DFT-HSE06 run on Ag3Al2InSe6 (I-4, no. 82), Pb-for-Al substitution (site 3 of 3), 1 in 4 finished: calculated widest DOS gap near the Fermi level EF = 1.189 eV, calculated highest occupied to lowest unoccupied eigenvalue gap = 0.000 eV
DFT-HSE06 run on InPt2Sr2 (100) (C2/c, no. 15), 19.9 Å film finished: WF = 2.87 eV
vdW-DF2 run on Sr2AuGa4Ge3 (P-4m2), neutral Sr interstitial, 40-atom cell finished: density of states within about 0.4 eV of the Fermi energy = 0.331 states/eV per atom
DFT-r2SCAN run on AgScSe4Ti (Imma, no. 74) finished: calculated bandgap = 0.00 eV
SCAN+rVV10 run on BaLaSb (I4/mmm), Sn substituting for Sb, 1 in 10 (remark: doubtful: it includes the strain energy of another functional's geometry) finished: substitutional energy = 0.73 eV
DFT-r2SCAN run on MoN4Sc3 (110) (P2/c, no. 13), 7.9 Å film finished: mean distance to the closest neighbouring atom = 2.079 angstrom, film thickness (nucleus to nucleus) = 7.147 angstrom, minimum distance between any two atoms = 1.993 angstrom
r²SCAN-L run on CuIn2NiPd (P3m1, no. 156), neutral Ni vacancy, 30-atom cell, from the pure elements (remark: doubtful: it includes the strain energy of another functional's geometry) finished: E_f = -0.14 eV
DFT-PBEsol run on AlCu2, (001)-cut slab, about 8 Å thick ({0001} on the underlying hexagonal axes) finished: density of states within about 0.2 eV of the Fermi energy = 0.376 states/eV per atom
DFT-r2SCAN run on Ti2Ag3 (P4/nmm), (100) surface, 6.7 Å film finished: WF = 3.75 eV
r²SCAN+D3(BJ)-ATM run on MgVO3 (Cmcm), Ir substituting for V, 1 in 6 finished: total spin moment per cell = 4 Bohr magnetons, maximum local spin moment = 0.782 Bohr magnetons
DFT-r2SCAN run on Se4SnZn2 (P-42m, no. 111) finished: lowest photon energy hν with α ≥ 10 μm⁻¹ = 2.285 eV, R at 589 nm = 25.81 %, refractive index at 589 nm = 3.024, optical constant k at λ = 589 nm = 0.336, refractive index at 193 nm = 2.192, optical constant k at λ = 193 nm = 1.962
DFT-r2SCAN run on Cu2HfP2 (C2/m, no. 12) finished: density of states within about 0.4 eV of the Fermi energy = 0.129 states/eV per atom
DFT-r2SCAN run on AgGdMg (10-10) (P-62m, no. 189), 6.6 Å film (remark: not the ground state; doubtful: the cell's symmetry or starting geometry may have kept it from a lower structure) finished: WF = 3.19 eV
DFT-r2SCAN run on Ge2Si (Pmm2, no. 25), neutral Ge vacancy (site 5 of 8), 48-atom cell finished: average outward displacement of the defect's nearest neighbors = -0.263 angstrom, largest host-atom relaxation distance = 0.357 angstrom
DFT-PBEsol run on chalcopyrite ZnSiAs2 (I-42d) finished: median optical transition energy = 3.701 eV
SevenNet-l3i5 (machine-learned potential) run on Co4Ti3Zn (R-3m, no. 166), Nb-for-Ti substitution (14-fold site), 1 in 12 finished: substitutional energy = 0.72 eV
DFT-r2SCAN run on MgTe2 (Pnnm, no. 58), Se-for-Te substitution, 1 in 32 finished: lattice parameter a = 5.789 angstrom, b-axis lattice constant = 7.091 angstrom, cell length c = 4.428 angstrom, average nearest-neighbor distance at the 4-coordinate dopant site = 2.753 angstrom, volume change per atom = -0.823 %
DFT-r2SCAN run on MgPt3 (Cmmm, no. 65), neutral Mg-on-Pt antisite defect (next to 4 Mg and 8 Pt), 32-atom cell finished: density of states within about 0.4 eV of the Fermi energy = 0.555 states/eV per atom
MS-B86bl run on MoTa2Ti (010) (Immm, no. 71), 9.2 Å film (remark: doubtful: it includes the strain energy of another functional's geometry) finished: surface energy γ = 2.36 J m⁻²
DFT-PBEsol run on HfNbPdTi (P4mm, no. 99) finished: volume per atom = 17.2 Å³/atom
DFT-PBEsol run on WC-type NNb, La-for-Nb substitution, 1 in 18 finished: density of states within about 0.4 eV of the Fermi energy = 0.230 states/eV per atom
PBEsol+DMFT run on Mn3GeC (I4/mcm) finished: maximum long-time d-shell magnetic moment in the paramagnetic phase = 1.025 Bohr magnetons, maximum equal-time d-shell moment = 2.223 Bohr magnetons, m*/m_band = 2.586
DFT-HSE06 run on Sn3Ge4Si5 (Pm), C substituting for Ge (next to 2 Ge and 2 Si), 1 in 8 finished: substitutional energy = 3.20 eV
PET-MAD-S 1.6 (machine-learned potential) run on InSbSn (P3m1, no. 156), Mg-for-In substitution, 1 in 9 finished: substitutional energy = -0.07 eV